Calculated properties

dissociation of adsorbed CH₃CH₂CH₂ into adsorbed CH₃CHCH₂ and H on Ru(0001)
functional: RPBE//rev-vdW-DF2
remark: not checked against measurements
reaction energy relative to isolated adsorbed species, without coadsorbate interactions: -0.39 eV

dissociation of adsorbed CHCHCHCHCHC into adsorbed CCHCHCHCHC and H on Rh(111)
functional: rev-vdW-DF2
remark: not checked against measurements
reaction energy relative to isolated adsorbed species, without coadsorbate interactions: -0.19 eV

the reaction Al(C2H5)2(EtCp)* → Al(C2H5)(EtCp)* + C2H5* on Al/Ir-terminated IrAl(110)
functional: r2SCAN+rVV10//rev-vdW-DF2
remark: this method puts whole depositions too far uphill
reaction energy relative to isolated adsorbed species, without coadsorbate interactions: -0.18 eV

dissociation of adsorbed CH₂OH to adsorbed CH₂ and OH on Sc/Si-terminated ScSi(010) (c < a < b setting)
functional: rev-vdW-DF2
remark: not checked against measurements; the program warned about an electronic state
reaction energy relative to isolated adsorbed species, without coadsorbate interactions: -1.26 eV

clean Mo(110), reaction Si(OH)(OtBu)3 → C12H27O4Si* + H* (by O-H scission; Si(OH)(OtBu)3 = tris(tert-butoxy)(hydroxy)silane), 1.12 nm² of surface per supercell
functional: rev-vdW-DF2//r2SCAN+rVV10
remark: not checked against measurements
energy of the adsorbed products relative to the separated reactants, with surface annealing: -3.15 eV

the reaction Co(Me-amd)2* → Co(CH3NC(CH3)NCH2)(Me-amd)* + H* on Al/Co-terminated CoAl(110), Me-amd: N,N'-dimethylacetamidinate
functional: optB88-vdW//rev-vdW-DF2
remark: this method puts whole depositions too far uphill
reaction energy relative to isolated adsorbed species, without coadsorbate interactions: -0.21 eV

conversion of adsorbed AlH(CH₃)₂Cl and adsorbed ScCl₂ into adsorbed AlH(CH₃)Cl and adsorbed Sc(CH₃)Cl₂ on Al/Sc-terminated Al₃Sc(111)
functional: optB88-vdW//rev-vdW-DF2
remark: this method puts whole depositions too far uphill
reaction energy relative to isolated adsorbed species, without coadsorbate interactions: -0.01 eV

SiH₃F_ad → SiH₃_ad + F_ad on PtSi (011) (Si-terminated, axes b < a < c)
functional: r2SCAN+rVV10//rev-vdW-DF2
remark: not checked against measurements
reaction energy relative to isolated adsorbed species, without coadsorbate interactions: -1.65 eV

model native oxide of Cu: Cu₂O(100), bridging OH coverage 5.6 per nm², reaction Ru(EtCp)2 → C14H17Ru* + H* (by C-H scission; Ru(EtCp)2 = bis(ethylcyclopentadienyl)ruthenium) at a full inhibitor layer of acetic acid (bound by AcOH + OH* → C2H3O2* + H2O; 5.6 per nm²), 1.43 nm² of surface per supercell
functional: HSE06-D3(BJ)//r2SCAN+rVV10
remark: not checked against measurements; its electronic state is in doubt; other bonds change too
reaction energy from the separated reactants to the adsorbed products: 2.49 eV

CH₃NCH₂* → CH₃NCH* + H* on the Si-terminated TaSi₂(10-12) surface
functional: RPBE//rev-vdW-DF2
remark: not checked against measurements
reaction energy relative to isolated adsorbed species, without coadsorbate interactions: 0.23 eV

monoclinic ZrO₂(-111), hydroxylated (4.5 bridging OH per nm²), reaction [C4H11O3P]* + Ru(tmm)(CO)3 → [C4H11O3P]Ru(tmm)(CO)2* + CO (Ru(tmm)(CO)3 = tricarbonyl(trimethylenemethane)ruthenium) at a full inhibitor layer of butylphosphonic acid (bound by BuPO3H2 + OH* → PC4H10O3* + H2O; 4.5 per nm²), less one molecule per cell,, 1.33 nm² of surface per supercell
functional: HSE06-D3(BJ)//r2SCAN+rVV10
remark: not checked against measurements; the reference layer relaxed to a lower form
reaction energy from the separated reactants to the adsorbed products: 1.43 eV
overall reaction energy, separated reactants to separated products: 1.68 eV

reaction Mo((CH3)3CN)2(N(CH3)2)(NH)* → Mo((CH3)3CN)2(N(CH3)2)* + NH* on Mo/N-terminated β-Mo2N(001)
functional: r2SCAN+rVV10//rev-vdW-DF2
remark: this method puts whole depositions too far uphill; the program warned about an electronic state
reaction energy relative to isolated adsorbed species, without coadsorbate interactions: 0.18 eV

dissociation of adsorbed CF₂O into adsorbed CFO and F on Co(0001)
functional: rev-vdW-DF2
remark: not checked against measurements
reaction energy relative to isolated adsorbed species, without coadsorbate interactions: -0.99 eV

surface step Al(Me-amd)(CH₃)₂* → Al(CH₃)₂* + Me-amd* on the Al/Rh-terminated RhAl(110) surface, Me-amd: N,N'-dimethylacetamidinate
functional: r2SCAN+rVV10//rev-vdW-DF2
remark: this method puts whole depositions too far uphill
reaction energy relative to isolated adsorbed species, without coadsorbate interactions: 0.03 eV

reaction Ti(Cp)* + H* → Ti* + CpH* on Al-terminated Al3Ti(110)
functional: optB88-vdW//rev-vdW-DF2
remark: this method puts whole depositions too far uphill
reaction energy relative to isolated adsorbed species, without coadsorbate interactions: 2.10 eV

clean Cu(111), reaction HfCp(NMe2)3 → C11H22HfN3* + H* (by C-H scission; HfCp(NMe2)3 = (cyclopentadienyl)tris(dimethylamido)hafnium) at a full inhibitor layer of trichloro(propyl)silane (bound by Si(nPr)Cl3 → SiC3H7Cl2* + Cl*; 2.0 per nm²), 1.48 nm² of surface per supercell
functional: optB88-vdW//r2SCAN+rVV10
remark: not checked against measurements; a product has no bond to the surface, and might desorb; the inhibitors move aside, over an unknown barrier
reaction energy from the separated reactants to the adsorbed products: -0.74 eV

the reaction NH* + O* → OH* + N* on Mo/Si-terminated tetragonal MoSi2(110)
functional: rev-vdW-DF2
remark: not checked against measurements
reaction energy relative to isolated adsorbed species, without coadsorbate interactions: 0.53 eV

surface reaction Si₃H₈(ads) + Cl(ads) → SiH₃SiH₂SiH₂(ads) + HCl(ads) on Ni-terminated δ-Ni₂Si(100) in the b < a < c setting
functional: r2SCAN+rVV10//rev-vdW-DF2
remark: not checked against measurements; an adsorbate has partly split
reaction energy relative to isolated adsorbed species, without coadsorbate interactions: 0.42 eV

β-Si3N4(0001) with 6.0 NH2 and 6.0 NH per nm², reaction N-SiH2I* + H → N-SiH2* + HI (ligand's removal by a hydrogen atom; following N-H* + SiH2I2 → N-SiH2I* + HI; the grafted Si is bonded to one NH of the surface), 1.50 nm² cell
functional: RPBE//r2SCAN+rVV10
remark: not checked against measurements
overall reaction energy ΔE (isolated reactants → isolated products): -0.08 eV
ΔE (separated reactants → adsorbed products, before desorption): 0.00 eV
E_des of the gas-phase product: -0.08 eV

model native oxide of W: a-WO₃, 4.1 OH nm⁻², reaction O-H* + Ru(EtCp)2 → O-Ru(EtCp)* + EtCpH (Ru(EtCp)2 = bis(ethylcyclopentadienyl)ruthenium) at a full inhibitor layer of acetic acid (bound by AcOH + OH* → C2H3O2* + H2O; 3.4 per nm²), less one molecule per cell,, 1.46 nm² of surface per supercell
functional: HSE06-D3(BJ)//r2SCAN+rVV10
remark: not checked against measurements; one patch of a glass that a learned potential made; the separated products may be too high
overall reaction energy, separated reactants to separated products: 1.30 eV

a-SiO₂ slab with 4.1 surface OH per nm², reaction [C4H10O3P]* + Mo(cht)(CO)3 → [C4H10O3P]Mo(cht)(CO)2* + CO (Mo(cht)(CO)3 = tricarbonyl(cycloheptatriene)molybdenum) at a full inhibitor layer of butylphosphonic acid (bound by BuPO3H2 + OH* → PC4H10O3* + H2O; 3.4 per nm²), 1.45 nm² of surface per supercell
functional: ωB97M-V//r2SCAN+rVV10
remark: not checked against measurements; one patch of a glass that a learned potential made; the slab has a lower form
reaction energy from the separated reactants to the adsorbed products: 0.12 eV

a-Al₂O₃ slab with 7.2 surface OH per nm², reaction O-H* + MoCp2H2 → O-MoH2(C5H5)* + CpH (MoCp2H2 = bis(cyclopentadienyl)dihydridomolybdenum) at a full inhibitor layer of acetylacetone (enol) (bound by Hacac + OH* → C5H7O2* + H2O; 3.6 per nm²), less one molecule per cell,, 1.11 nm² of surface per supercell
functional: r2SCAN+rVV10
remark: not checked against measurements; one patch of a glass that a learned potential made; the separated products may be too high; the slab has a lower form
overall reaction energy, separated reactants to separated products: 1.47 eV

Si(100)-(2×1), with one H on each dimer atom, reaction Si-H* + Ru(dmbd)(CO)3 → Si-Ru(CO)3(dmbd·H)* (Ru(dmbd)(CO)3 = tricarbonyl(2,3-dimethylbutadiene)ruthenium), 1.18 nm² cell
functional: HSE06-D3(BJ)//r2SCAN+rVV10
remark: not checked against measurements
reaction energy from the separated reactants to the adsorbed products: -0.55 eV

dissociation of adsorbed CH₃CH₂CH₂ into adsorbed CH₃CHCH₂ and H on the N/Ti-terminated TiN(100) surface
functional: RPBE//rev-vdW-DF2
remark: not checked against measurements
reaction energy relative to isolated adsorbed species, without coadsorbate interactions: 0.83 eV

SiClI₃* → SiI₃* + Cl* on the Si-terminated CoSi₂(111) surface
functional: optB88-vdW//rev-vdW-DF2
remark: not checked against measurements
reaction energy relative to isolated adsorbed species, without coadsorbate interactions: -0.82 eV

the reaction SiHCl3* → SiCl3* + H* on Si-terminated NbSi2(10-12)
functional: rev-vdW-DF2
remark: not checked against measurements
reaction energy relative to isolated adsorbed species, without coadsorbate interactions: -0.94 eV

elementary step CH₂C(CH₂)C(CH₂)CH₂* → CH₂C(CH)C(CH₂)CH₂* + H* on the Ru/Si-terminated (110) surface of RuSi in the CsCl structure type
functional: RPBE//rev-vdW-DF2
remark: not checked against measurements
reaction energy relative to isolated adsorbed species, without coadsorbate interactions: 0.75 eV

amorphous SiCN:H dielectric whose H atomic fraction is 39% (represented by Si₃₆N₂₂C₂₈H₅₄), reaction Si-C + HCl → Si-Cl + H-C of one molecule with one Si-C bond, for one 1.92 Å Si–C bond selected for low transition-state energy, attacked Si coordinated by 2 N and 2 C, leaving C by 1 H and 3 Si, at 93°, 102° and 146° to the breaking bond
functional: r2SCAN+rVV10
remark: this method missed its lab check on reaction energies; the glass is a bond-switching model
reaction energy relative to the gas-phase molecule and the pristine glass (negative = exothermic): -1.08 eV

SiN* → N* + Si* on Ir(211)
functional: optB88-vdW//rev-vdW-DF2
remark: not checked against measurements
reaction energy relative to isolated adsorbed species, without coadsorbate interactions: -0.55 eV

SiH₃N(CH₃)₂* → SiH₂N(CH₃)₂* + H* on the Si-terminated Mo₅Si₃(110) surface
functional: r2SCAN+rVV10//rev-vdW-DF2
remark: not checked against measurements
reaction energy relative to isolated adsorbed species, without coadsorbate interactions: -0.70 eV

clean W(110), reaction GeH4 → GeH3* + H* (dissociative adsorption), slab model with a 1.13 nm² lateral cell
functional: RPBE//r2SCAN+rVV10
remark: not checked against measurements; other bonds change too
reaction energy relative to the separated reactants: -3.46 eV

surface reaction Ta(NH₂)F₃(a) → Ta(NH₂)F₂(a) + F(a) on the N termination of ε-TaN(10-11)
functional: rev-vdW-DF2
remark: this method puts whole depositions too far uphill
reaction energy relative to isolated adsorbed species, without coadsorbate interactions: -0.54 eV